First-principles data

(111)-oriented CoSi₂ with a bare surface ending in the atomic planes Si, Co, Si, surface Co atom (bonded to 6 Si, and to O and Mo of the adsorbate; 0.5 Å below the adsorbate-free surface's top heavy atom; one of 2 alike) beside intact adsorbed MoO2Cl2, coverage 0.91 × 10¹⁴ cm⁻² by r2SCAN on r2SCAN+rVV10 geometries (remark: partly dissociated, with a bond stretched by over 18%) => Bader charge of Co (ground state) -0.59 e, Bader charge of Co (with the core hole, counting its charge) -0.40 e
one cobalt atom on a suspended hexagonal BN single layer containing a double vacancy, at its final position after adsorption by r2SCAN+rVV10 => Bader charge of Co 0.84 e, Hirshfeld moment of Co 2.38 μB, net spin moment 3 μB, shortest Co-N distance 1.86 Å, shortest Co-B distance 2.13 Å
titanium monocarbide [Fm-3m], vacancy-mediated cobalt diffusion, replacing titanium, with a titanium-site vacancy as its partner by r²SCAN => Bader charge of Co (in the lowest state) 0.64 e, magnetic moment of Co (in the lowest state) 0.0 μB, relaxation volume (in the lowest state) -5.0 Å³, shortest Co-C distance (in the lowest state) 1.97 Å
one Co atom on free-standing monolayer 1T-PtSe2 with one Se vacancy in the upper face, where it lands from above by r2SCAN+rVV10 => Bader charge of Co 0.58 e, Hirshfeld moment of Co 1.91 μB, net spin moment 1 μB, shortest Co-Pt distance 2.42 Å
one Co atom on a perfect GaS monolayer without a substrate, at its final position after adsorption by r2SCAN+rVV10 => Bader charge of Co 0.41 e, Hirshfeld moment of Co 1.22 μB, net spin moment 1 μB, shortest Co-Ga distance 2.14 Å, shortest Co-S distance 2.16 Å
pristine Co(0001), surface Co atom (bonded to 9 Co, and to O and C of the adsorbate; level with the adsorbate-free surface's top heavy atom; one of 2 alike) beside reacted Mo(CO)6 (split into C5MoO5 (on Co) and CO (on Co)), coverage 1.19 × 10¹⁴ cm⁻² by r2SCAN on r2SCAN+rVV10 geometries (remark: other products may be lower) => Bader charge of Co (ground state) 0.15 e, Bader charge of Co (with the core hole, counting its charge) 0.03 e, local spin moment of Co (ground state) 1.80 μB, local spin moment of Co (with the core hole) 0.50 μB, range of the initial-state Co 2p3/2 shifts over the like atoms (highest less lowest) 0.10 eV
tantalum monocarbide [Fm-3m], vacancy-mediated cobalt diffusion, replacing carbon, with a carbon-site vacancy as its partner by r²SCAN => Bader charge of Co (at the transition state) -1.11 e, magnetic moment of Co (at the transition state) 0.0 μB, relaxation volume (at the transition state) 10.7 Å³, shortest Co-C distance (at the transition state) 1.94 Å, shortest Co-Ta distance (at the transition state) 2.31 Å
TiTaN₂ [I4₁/amd], cobalt at the nitrogen position, ordered alloy by r²SCAN => Bader charge of Co -1.65 e, magnetic moment of Co 0.0 μB, relaxation volume 9.2 Å³, shortest Co-Ti distance 2.18 Å, shortest Co-Ta distance 2.26 Å